Simulation summary

PdCu4Sb [F-43m] / DFT (r2SCAN) / a-axis length 6.914 Å
BaPdRhGe₂ [I-4m2], neutral H at an interstitial site, 25-atom cell, μ_i = μ_i(pure element) / hybrid DFT (HSE06) (remark: doubtful: it includes the strain energy of another functional's geometry) / energy of formation 0.46 eV
Rh5NiAl4 [P4/mmm] / DFT (PBEsol) (remark: without LO-TO splitting) / ω_max(Γ) 403 cm^-1
MgMnF4 [C2/c], (001) surface, 5.5 Å film / vdW-DF2 / total magnetic moment per atom 0.83 Bohr magnetons per atom
ZrRuSi [Cc], neutral antisite Ru on the Si sublattice (next to 6 Ru and 3 Zr), supercell of 36 atoms / DFT (r2SCAN) (remark: doubtful: the average over energy may be far from the value at the Fermi level itself, and can even change the other way) / density of states within about 0.4 eV of the Fermi energy 0.402 states/eV per atom
BaCuN [P4₂/mmc], neutral vacancy on the N sublattice, 24-atom cell, μ_i = μ_i(pure element) / hybrid DFT (HSE06) (remark: doubtful: it includes the strain energy of another functional's geometry) / energy of formation 1.76 eV
Hf₅Co₂Pt [Fmmm], Ir on the Co site, site fraction 1/8 / DFT (r2SCAN) / substitution energy -1.44 eV
Sr₂Mg₆Zn₃ [P-62m], (10-10) slab, 22.1-Å-thick slab / DFT (r2SCAN) (remark: doubtful) / density of states within about 0.2 eV of the Fermi energy 0.572 states/eV per atom